- AlInMg2 [P2/m]: GGA-PBEsol density of states within about 0.4 eV of the Fermi level 0.394 states/eV per atom
- Sn [P63/mmc], substitutional P impurity (P_Sn) (site 1 of 2), 12.5% P doping: GGA-PBEsol (remark: doubtful) density of states within about 0.4 eV of the Fermi level 0.216 states/eV per atom
- CdNa2Pb [F-43m], neutral Cd-on-Pb antisite defect (Cd_Pb), simulation box of 32 atoms: r²SCAN density of states within about 0.4 eV of the Fermi level 0.175 states/eV per atom
- C2NbTa [P-3m1]: rev-vdW-DF2 density of states within about 0.4 eV of the Fermi level 0.334 states/eV per atom
- PtSeTe [P-3m1], Rh-for-Pt substitution (Rh_Pt) (next to 6 Te), 1/8 substitution: LDA density of states within about 0.4 eV of the Fermi level 0.391 states/eV per atom
- InAl5As6 [P-3m1]: LDA density of states within about 0.4 eV of the Fermi level 0.262 states/eV per atom
- GeSi5Sn2 [R3m], neutral vacancy on the Si sublattice (V_Si) (next to 4 Sn), simulation box of 32 atoms: GGA-PBE density of states within about 0.4 eV of the Fermi level 0.187 states/eV per atom
- AgCu2HgLa4Sb8 [I-42m]: GGA-PBEsol (remark: doubtful) density of states within about 0.4 eV of the Fermi level 0.201 states/eV per atom
- HfN3Ti2 [I4/mmm]: r²SCAN density of states within about 0.4 eV of the Fermi level 0.362 states/eV per atom
- HfMoN2 [P-6m2]: SCAN density of states within about 0.4 eV of the Fermi level 0.407 states/eV per atom
- ZrTi4N5 [R-3m], neutral N vacancy (site 2 of 3), 40-atom cell: GGA-PBEsol density of states within about 0.4 eV of the Fermi level 0.400 states/eV per atom
- Cd13K [Fm-3c], In-for-Cd substitution (In_Cd) (12-fold site), 1/26 substitution: revPBE (remark: doubtful: the k-mesh, or the interpolation on it, may be too coarse) density of states within about 0.4 eV of the Fermi level 0.227 states/eV per atom